1. NiSi (space group Pnma), Sb_{Ni} center: GGA-PBEsol (remark: not checked against measurements) relative formation energy of Sb (most stable site = 0) under extreme Ni-rich conditions, at which a native defect forms at no energy cost 4.67 eV, relative formation energy of Sb (most stable site = 0) under extreme Si-rich conditions, at which a native defect forms at no energy cost 0.54 eV, formation energy above that of the most favorable Sb site, for chemical potentials at the middle of their allowed range 2.61 eV